Compound  Case  Method  Remark  O 1s binding energy shift in the initial-state approximation, relative to the O mean in the pristine film [eV]  Change in the atom's initial-state O 1s binding energy on introducing the defect [eV]
InGaZnO4 in a low-density amorphous state at 5.53 g/cm³  O atom (bonded to 1 In and 3 Zn; 2.37 Å from the defect) at an O vacancy holding one H (charge -1; as H on metal; the missing O was bonded to 1 In, 1 Ga and 2 Zn; nearest metals Zn at 1.9 Å, Ga at 1.9 Å, In at 2.3 Å, Zn at 2.4 Å and Ga at 3.5 Å)  r²SCAN  not checked against measurements; a learned potential made the glass; it may ionize in a larger cell; metals trap two of the electrons, and in HSE06 such forms are almost never as stable as charge +1; without the cell's charged background, about 0.2 eV higher per unit of positive charge; with the core hole its sign may differ  0.28  0.24